{"compound": "TaPt", "space_group": "P4/nmm, #129", "method": "LDA", "remark": "doubtful: it includes the strain energy of another functional's geometry", "ΔE relative to P4/mmm [meV/atom]": 61.68}